First-principles data

Within r²SCAN+D3(BJ), an ultrathin sheet of As1 Sb1 Se2 Te1 (remark: doubtful: it includes the strain energy of another functional's geometry) is found to have a formation energy of 0.0 eV atom⁻¹.